Simulation summary

Compound	Space group	Functional	Remark	Result
tetragonal Hf2PtH2	I4/mmm	SevenNet-0 (machine-learned potential)	-	C11 174.6 GPa; C12 150.4 GPa; C13 156.8 GPa; C33 233.8 GPa; C44 -15.87 GPa
trigonal PbAu2ZnGa	P3m1	PET-MAD-S 1.6 (machine-learned potential)	doubtful: it relaxed to a cell whose proportions differ from the given one's by over 8%	C11 60.61 GPa; C12 59.00 GPa; C13 56.13 GPa; C33 62.53 GPa; C44 4.47 GPa
hexagonal InN	P-6m2	PBEsol	doubtful: the cell is unstable against strain in DFT	C11 284.8 GPa; C12 103.2 GPa; C13 36.07 GPa; C33 495.2 GPa; C44 -34.18 GPa
hexagonal NaICl2	P63/mmc	PET-OMAD-S+D3(BJ) (machine-learned potential)	-	C11 18.13 GPa; C12 11.08 GPa; C13 18.63 GPa; C33 67.70 GPa; C44 -2.03 GPa
BaWF6	R-3m	PET-MAD-S 1.6 (machine-learned potential)	-	C11 100.8 GPa; C12 52.21 GPa; C13 38.02 GPa; C33 97.53 GPa; C44 1.11 GPa
cubic SrY2Se4	Fd-3m	PET-OMAD-S (machine-learned potential)	-	C11 33.91 GPa; C12 54.06 GPa; C44 22.28 GPa
rhombohedral Cs2RbInF6	R-3	SevenNet-0 (machine-learned potential)	doubtful: the cell is unstable against strain in DFT	C11 35.84 GPa; C12 25.71 GPa; C13 19.45 GPa; C33 37.38 GPa; C44 8.07 GPa
LaSbO4	I41/a	SevenNet-l3i5+D3(BJ) (machine-learned potential)	-	C11 192.9 GPa; C12 121.6 GPa; C13 75.23 GPa; C33 166.2 GPa; C44 28.34 GPa
trigonal Ti4V2C3	P31m	PBEsol	doubtful: the cell is unstable against strain in DFT	C11 376.9 GPa; C12 71.08 GPa; C13 65.58 GPa; C33 311.7 GPa; C44 -41.13 GPa
TmSc2O4I	P4/mmm	SevenNet-l3i5 (machine-learned potential)	-	C11 212.7 GPa; C12 91.43 GPa; C13 28.03 GPa; C33 96.65 GPa; C44 -7.57 GPa
TiCu3	Pm-3m	HSE12s	doubtful	C11 102.6 GPa; C12 148.6 GPa; C44 -50.88 GPa
cubic CuTiF6	Fm-3m	SevenNet-0 (machine-learned potential)	-	C11 68.69 GPa; C12 91.81 GPa; C44 16.25 GPa
HfPdAuGa	F-43m	MACE-MPA-0 (machine-learned potential)	-	C11 140.3 GPa; C12 141.4 GPa; C44 33.74 GPa
hexagonal Mo4GeC2Sb	P-6m2	PBEsol	doubtful: the cell is unstable against strain in DFT	C11 300.2 GPa; C12 161.2 GPa; C13 180.3 GPa; C33 320.3 GPa; C44 -33.52 GPa
tetragonal RbCuCl2	P4/nmm	PBEsol	doubtful: the cell is unstable against strain in DFT	C11 36.16 GPa; C12 41.28 GPa; C13 10.25 GPa; C33 46.41 GPa; C44 6.49 GPa
tetragonal CsHSe	I4mm	vdW-DF2	-	C11 26.39 GPa; C12 16.59 GPa; C13 3.95 GPa; C33 32.89 GPa; C44 -41.32 GPa